Simulation summary

[r²SCAN ΔSCF on r²SCAN+rVV10 geometries] non-crystalline HfO2 carrying 6.7 OH per nm² of surface, surface O atom (bonded to 3 Hf; 3.9 Å below the adsorbate-free surface's top heavy atom) beside reacted SiH3Cl (split into SiH3 (on O) and Cl (on Hf)), adsorbed at a surface density of 0.84 × 10¹⁴ per cm² (remark: its lab check passed, but had no case like this; one small patch, and a learned potential made the glass; other products may be lower): O 1s core-level binding energy (CLBE, from the surface's pre-adsorption vacuum level, aligned to one measured peak) = 534.19 eV, O 1s CLS relative to the substrate component = -0.16 eV, initial-state component of the O 1s binding energy shift with respect to the substrate line = -0.24 eV, final-state (screening) contribution to the O 1s binding energy shift from the substrate line = 0.08 eV